formula	system	functional	remark	result
a 4-layer stack of MoSe2 in AbA BcB CaC AcA stacking	sites lettered from the bottom, anions in capitals	rev-vdW-DF2	not checked against measurements; sensitive to the choice of valence shells	E$_{b}$ per interface 22.74 meV Å⁻²
GaSe-type In$_{2}$SSe homobilayer with Se-terminated inner faces, S-terminated outer faces and In pairs mid-layer, sliding from the AbbA BccB to the AbbA CaaC stacking	stacking listed bottom to top, anions in uppercase	rev-vdW-DF2	not checked against measurements; sensitive to the choice of valence shells	binding energy between the layers 16.08 meV Å⁻²; interlayer sliding barrier 17.64 meV per unit cell; energy barrier per unit area for interlayer sliding 1.301 meV Å⁻²; τ$_{max}$ for interlayer sliding 286 MPa
4-layer stack of BN in Ab Ca Ab Ba stacking	stacking listed bottom to top, anions in uppercase	optB86b-vdW	not checked against measurements; this method probably binds layers somewhat too strongly	E$_{b}$ per interface 25.28 meV Å⁻²
a 5-layer stack of MoS2 in AbA CaC BcB CaC AbA stacking	sites lettered from the bottom, anions in capitals	optB86b-vdW	not checked against measurements; this method probably binds layers somewhat too strongly	E$_{b}$ per interface 25.23 meV Å⁻²
WS$_{2}$-MoS$_{2}$-WS$_{2}$ sandwich structure with AbA-CaC-AcA stacking order from bottom to top	stacking listed bottom to top, anions in uppercase, layers strained to a common in-plane lattice constant	optB86b-vdW	not checked against measurements; this method probably binds layers somewhat too strongly	E$_{b}$ per interface 25.21 meV Å⁻²
parallel bilayer of SnS$_{2}$ sliding from AbC AbC to AbC BcA stacking	stacking listed bottom to top, anions in uppercase	rev-vdW-DF2	not checked against measurements; this method probably binds layers somewhat too strongly	E$_{b}$ (AbC AbC) 17.22 meV Å⁻²; barrier to interlayer sliding from the AbC AbC stacking order 26.06 meV per unit cell; sliding barrier per unit area out of AbC AbC stacking 2.227 meV Å⁻²; sliding energy barrier from AbC BcA stacking 9.99 meV per unit cell
a 4-layer stack of GaSe in AbbA BccB CbbC AccA stacking	sites lettered from the bottom, anions in capitals	r²SCAN+rVV10	not checked against measurements	E$_{b}$ per interface 15.02 meV Å⁻²; dipole potential step (upper vacuum relative to lower vacuum) 0.0 mV; perpendicular 2D polarization P$_{⊥}$ (positive from bottom to top) 0.000 pC/m
a 4-layer stack of WS2 in AbA BcB CaC BcB stacking	sites lettered from the bottom, anions in capitals	optB86b-vdW	not checked against measurements; this method probably binds layers somewhat too strongly	E$_{b}$ per interface 25.06 meV Å⁻²